Calculated properties

We ran r2SCAN+rVV10+SOC on As(Sb) (site 1 of 3) in Ga7 P4 Sb3 (Cm) (1-in-9 replacement) (remark: doubtful: it includes the strain energy of another functional's geometry) and found that its substitution energy is -0.77 eV. We ran N12 on a (110)-oriented surface of Hf-Ru-Zn compound Hf3RuZn2 (P4/mmm) (6.9 Å thick) (remark: doubtful: it includes the strain energy of another functional's geometry) and found that its surface energy is 2.04 J/m2. When V(Co)[0] (site 2 of 2) in Sc-Co-Au compound Sc5Co2Au (Fmmm) (periodic cell with 32 atoms) is calculated with LDA, the density of states within about 0.4 eV of the Fermi level is 1.162 states/eV per atom. When Cu substituting for Pd in Pd2B (Pnnm) (1 in 16) is calculated with HSE06, the density of states within about 0.4 eV of the Fermi level is 0.211 states/eV per atom. When V(Hf)[0] (site 1 of 2) in hafnium zirconium nitride Hf2ZrN2 (R3m) (35-atom host supercell, chemical potentials taken from the elemental phases) is calculated with OFR2 (remark: doubtful: it includes the strain energy of another functional's geometry), the formation energy is 3.22 eV. When the (100) surface of SrMg2Ag4 (I4/mmm) (7.2 Å film) is calculated with HSE06 (remark: doubtful), the density of states within about 0.2 eV of the Fermi level is 0.406 states/eV per atom. When a (11-20)-oriented surface of cesium calcium indium bromide CsCaInBr6 (P312) (14.4 Å thick) is calculated with HSE06, the electron affinity is 3.90 eV. We ran RS-DDH on Rh(Sn) in ilmenite CdSnO3 (1-in-8 replacement) (remark: doubtful: the run may have ended in a false, metastable or unconverged electronic or spin state) and found that its calculated widest gap near the Fermi level is 1.224 eV, its calculated gap between filled and empty levels is 0.000 eV and its largest spin moment on one atom is 0.552 μB. Experimentally, undoped CdSnO3 (ilmenite, R-3) has a band gap of 3.07 eV. When C1 Nb2 S1 Se1 (P3m1) is calculated with HSE06+D3(BJ), the calculated band gap is 0.00 eV. We ran r²SCAN on Cu(Pd) in Mg-Pd compound Mg4Pd3 (R-3) (1-in-12 replacement) and found that its substitution energy is 1.33 eV. We ran r2SCANh on Co(Cu) in Cu3 S3 Ta1 Te1 (R3m) (1-in-12 replacement) and found that its calculated widest gap near the Fermi level is 2.240 eV, its calculated gap between filled and empty levels is 2.240 eV, its net spin moment of the cell is 2 μB and its largest spin moment on one atom is 1.924 μB. When Pd(Ni) (site 3 of 3) in W-Ni compound WNi7 (P-6m2) (1-in-21 replacement) is calculated with WC (remark: doubtful: it includes the strain energy of another functional's geometry), the substitution energy is 0.28 eV. When the (001) surface of Pt8In (I4/mmm) (3.9 Å film) is calculated with mBEEF, the work function is 5.66 eV. When Ge4 P4 Ru1 (P1) is calculated with GGA-PBEsol, the formation energy is -0.26 eV/atom. When a (100)-oriented surface of Fe-Pd-Al compound Fe2Pd8Al (C2/m) (6.6 Å thick) is calculated with GGA-PBEsol, the net magnetic moment is 0.76 μB/atom. We ran r²SCAN on In substituting for Al (next to 1 C and 3 N) in Al6C3N2 (R-3m) (1 in 18) and found that its calculated gap between filled and empty levels is 0.103 eV. We ran r²SCAN on a (100)-oriented surface of neptunium rhodium germanide NpRh2Ge2 (I4/mmm) (6.1 Å thick) (remark: doubtful: the cell isn't fully relaxed) and found that its surface energy is 1.75 J/m2. We ran r2SCAN0 on ZrBrClI2 (C2) and found that its calculated band gap is 4.18 eV. We ran r²SCAN on a neutral Zn-on-Al antisite (site 2 of 2) in ZnAl2SnO6 (R3) (40-atom cell) and found that its mean outward shift of the defect site's first shell of neighbours is 0.111 Å and its largest shift of a host atom is 0.128 Å. When Al(In)[0] (site 2 of 2) in indium aluminum nitride InAl2N3 (R3) (periodic cell with 24 atoms) is calculated with HSE06, the calculated widest gap near the Fermi level is 3.305 eV and the calculated gap between filled and empty levels is 3.305 eV. When S(P) in a sheet of Cr1 O5 P1 (1-in-4 replacement) is calculated with r²SCAN, the lattice constant a is 5.841 Å, the height between the outermost atoms is 5.795 Å, the mean distance from the doped site to its 4 nearest neighbours is 1.474 Å and the change in area per atom is 1.755 %. We ran PET-OMAD-S (machine-learned potential) on Ti(Zr) (8-fold site) in Zr-Ga-Sn compound Zr5GaSn3 (P63/mcm) (1-in-20 replacement) and found that its substitution energy is 0.40 eV. When Vac(V)[0] in V-W-Cr compound VWCr2 (Fm-3m) (32-atom host supercell, chemical potentials taken from the elemental phases) is calculated with OFR2, the formation energy is 4.59 eV. We ran GGA-PBEsol on the vanadium zinc aluminum carbide V4ZnAlC2 (P-6m2) (remark: without LO-TO splitting) and found that its highest zone-center phonon frequency is 735 cm-1. When cubic LiI is calculated with evGW0@r2SCAN, the calculated smallest direct gap is 6.495 eV. In the lab, it shows a band gap of 6.1 eV (rock salt, mostly low-temperature values). We ran LDA on V2MnMo (P4/mmm) and found that its density of states within about 0.4 eV of the Fermi level is 0.641 states/eV per atom. When the (010) surface of LaCuO3 (Pbcm) (19.0 Å film) is calculated with WC, the ionization energy is 4.57 eV. We ran HSE06 on a (010)-oriented surface of gallium aluminum arsenide GaAl2As3 (Pmn21) (12.1 Å thick) and found that its mean distance to the nearest neighbour is 2.438 Å, its distance between the film's outermost nuclei is 10.48 Å and its shortest distance between two atoms is 2.421 Å. When a (110)-oriented surface of α-NaVO3 (C2/c) (13.8 Å thick) is calculated with SOGGA, the ionization energy is 6.80 eV. We ran GGA-PBEsol on a (10-10) thin film of rubidium oxide Rb2O (film thickness ~14 Å) and found that its lattice constant a is 4.142 Å, its lattice constant b is 14.66 Å, its mean distance to the nearest neighbour is 2.662 Å and its height between the outermost atoms is 13.41 Å. When V(Nb)[0] (next to 4 S and 2 Se) in Mo1 Nb1 S2 Se2 (Imm2) (periodic cell with 24 atoms) is calculated with r2SCAN+rVV10, the mean outward shift of the defect site's first shell of neighbours is 0.050 Å and the largest shift of a host atom is 0.102 Å. When a neutral H interstitial in Sr3Ca2Al5Sn (P-6m2) (33-atom cell, from the pure elements) is calculated with HSE06 (remark: doubtful: it includes the strain energy of another functional's geometry), the formation energy is -0.20 eV.